First-principles data

[r²SCAN] Sr2PtSnO6 [P21/c]: average Bader charge of Sr = 1.63 e, average Bader charge of Pt = 1.63 e, average Bader charge of Sn = 2.56 e, average Bader charge of O = -1.24 e
[r²SCAN] Mg4 O9 V2 [P-3c1, trigonal]: band gap pressure coefficient = 9.4 meV/GPa, calculated V(dE_g/dV) = -1.59 eV, calculated slope of the minimum direct gap vs. ln(V/V0) = -1.97 eV, bulk modulus (K) = 169 GPa
[r²SCAN] Ga1 Ge2 Mg6 [Immm, orthorhombic]: E_form = -0.3 eV per atom
[r²SCAN] Al1 Au2 Pd2 [I4/mmm, tetragonal]: DOS(EF) (with SOC) = 0.30 per eV per atom
[r²SCAN] Ni5 P2 Sc1 [Immm, orthorhombic]: closest Ni–P contact distance = 2.14 Å, closest Sc–P contact distance = 2.75 Å
[r²SCAN] Al1 Cd1 F6 Rb1 [Imma, orthorhombic]: closest Al–F contact distance = 1.80 Å, closest Cd–F contact distance = 2.17 Å, closest Rb–F contact distance = 2.90 Å
[r²SCAN shifted to the HSE06 gap] Na3 S6 Sm1 Tb2 [C2/m, monoclinic]: long-wavelength refractive index = 2.23, electronic dielectric constant = 4.96, n(589 nm) = 2.34, long-wavelength Δn = 0.119, birefringence at 589 nm = 0.148, Abbe number (νd) = 15
[r²SCAN] Ni1 P2 Y2 [P63/mmc, hexagonal]: 450 nm reflectance = 34 %, 550 nm reflectance = 43 %, 633 nm reflectance = 39 %, 650 nm reflectance = 40 %